Boltzmann equation in r²SCAN+U, with Co's mass set to 27 gives 2H delafossite CoCuO₂ (temperature: 300, mass of: Co, mass: 27.0) a coherence fraction κC/κL at 300 K (r2SCAN+U, BTE, one element's mass changed) of 0.11 %, a ratio of four-phonon to total scattering for heat-transporting modes at T = 300 K in an r2SCAN+U BTE calculation with the mass of one atomic species altered of 9.7 %, a Λ50 at 300 K (phonon BTE, r2SCAN+U, mass of one element changed) of 132.2 nm, an a-axis lattice thermal conductivity at 300 K (BTE, r2SCAN+U, atomic mass of one element modified) of 125.18 W/m·K, a κ_lat,b(300 K) from r²SCAN+U BTE calculations with the mass of one atomic species changed of 125.18 W/m·K and a c-axis lattice thermal conductivity at 300 K from the Boltzmann transport equation in r2SCAN+U with the atomic mass of one element modified of 104.86 W/m·K.